DFT results

BaGd2O4 [Fd-3m], (111) surface, ending in half a plane of Gd over Ba, from the bulk band edges
functional: r²SCAN
electron affinity χ: -1.44 eV

BaSrLaBiO₆(0 1 0) surface [P1̄, No. 2], O-terminated, with O and Sr beneath, from the bulk band edges
functional: HSE
electron affinity χ: 3.11 eV

NiMn₄O₈(3 1 2̄) surface [C2/m, No. 12], O-terminated, with O and Mn beneath, from the bulk band edges
functional: HSE
electron affinity χ: 4.47 eV

SrCa2V2O8 [R-3], (01-12) surface, ending in O over Ca, from the bulk band edges
functional: r²SCAN
electron affinity χ: 2.80 eV

Zn₂GaPN₄(0 0 1) surface [I4̄, No. 82], terminated by a half layer of N, with ZnGa beneath, from the bulk band edges
functional: HSE
electron affinity χ: 2.17 eV

PbGaO(BO₃) [Pnma, No. 62], (1 0 0) face, terminated by O (out of 3 O), with B, 2 O (out of 3 O) and O beneath, from the bulk band edges
functional: HSE
electron affinity χ: 3.40 eV

Zn2TeSe [Cm], (11-3) surface, ending in Zn2TeSe over Zn2TeSe, from the bulk band edges
functional: r2SCAN+rVV10
electron affinity χ: 3.90 eV

CuIrSiS₄(0 1 1) surface [Imma, No. 74], terminated by a half layer of Ir, with Cu beneath, from the bulk band edges
functional: r²SCAN
electron affinity χ: 3.52 eV

C₆H₁₂N₂O₆P₂Zn₂(0 1 1) surface [P2₁/c, No. 14], terminated by a half layer of C, with ONH₃ beneath, from the bulk band edges
functional: r2SCAN+rVV10
electron affinity χ: -0.12 eV

Ni(O2)2F2 [Pca21], (100) surface, ending in O over O and O, from the bulk band edges
functional: r2SCAN+rVV10
electron affinity χ: 4.97 eV

Ag2ZnF5 [Cc], (100) surface, ending in half a plane of F over Ag, from the bulk band edges
functional: r²SCAN
electron affinity χ: 7.18 eV

chalcopyrite silver indium telluride(1 0 1) surface, Te-terminated, with In, Te and In beneath, from the bulk band edges
functional: HSE
electron affinity χ: 4.47 eV

half-Heusler titanium cobalt antimonide(1 1 1) surface, Sb-terminated, with Co beneath, from the bulk band edges
functional: r²SCAN
electron affinity χ: 3.84 eV

Zn₂HfO₄(2 0 1) surface [C2/m, No. 12], O-terminated, with Zn beneath, from the bulk band edges
functional: HSE
electron affinity χ: 2.80 eV

Ba₂MnSi₂O₇(0 1 0) surface [C2/c, No. 15], terminated by 2 Ba, with 2 O beneath, from the bulk band edges
functional: r2SCAN+U
electron affinity χ: -0.71 eV

ordered Cd₀.₂₅Zn₀.₇₅S(1 1 0) surface [P4̄3m, No. 215], S-terminated, with 2 Zn beneath, from the bulk band edges
functional: HSE
electron affinity χ: 3.86 eV